Si3H, 2D slab
functional: LDA
VBM depth below vacuum: 4.7 eV

PbCdBr4, sheet, +0.5% biaxial strain in its plane
functional: PBEsol
VBM depth below vacuum: 6.7 eV

WO2, 2D slab
functional: revPBE
VBM depth below vacuum: 6.2 eV

WMoS2Se2, sheet
functional: PBEsol
VBM depth below vacuum: 5.5 eV

In2SeS, sheet
functional: MS2
remark: doubtful
VBM depth below vacuum: 6.2 eV

Ga2SeS, sheet, +2% biaxial strain in its plane
functional: HSE03
remark: doubtful
VBM depth below vacuum: 6.5 eV

ZnSc2Se4, 2D slab
functional: PBE
VBM depth below vacuum: 5.5 eV

ZrS2, 2D slab, uniaxially strained by +1.5% along a shortest lattice vector
functional: PBE
VBM depth below vacuum: 6.4 eV